Simulation summary

Formula	Symmetry	Case	Method	Result
BaSrTiPbO6	#8	-	MACE-MPA-0 (machine-learned potential)	highest Γ-point phonon frequency of the simulation cell 688.5 1/cm; ΔE_mix vs. Imm2 BaSrPb2O6 and Imm2 BaSrTi2O6 31.36 meV atom⁻¹
La6TiVO12	P-62m	-	PET-OMat-S (machine-learned potential)	highest Γ-point phonon frequency of the simulation cell 636.3 1/cm; ΔE_mix vs. P-62m La3TiO6 and P-62m La3VO6 -23.63 meV atom⁻¹
Be4Se3S	#215	-	BLYP	highest Γ-point phonon frequency of the simulation cell 593.6 1/cm; ΔE_mix vs. F-43m BeSe and F-43m BeS 12.69 meV atom⁻¹
Zn6P3BrCl2	#157	-	PET-OMat-S+D3(BJ) (machine-learned potential)	highest Γ-point phonon frequency of the simulation cell 402.4 1/cm
Rb2KAsCl5F	I4mm	-	SevenNet-l3i5+D3(BJ) (machine-learned potential)	highest Γ-point phonon frequency of the simulation cell 398.3 1/cm
MgGe3O4	-	ultrathin sheet	DFT-LDA	highest Γ-point phonon frequency of the simulation cell 655.5 1/cm
KAgSb2S4	#5	-	r2SCAN meta-GGA	highest Γ-point phonon frequency of the simulation cell 335.7 1/cm
TiF4	I4/mmm	-	PBE+D3(BJ)	highest Γ-point phonon frequency of the simulation cell 719.6 1/cm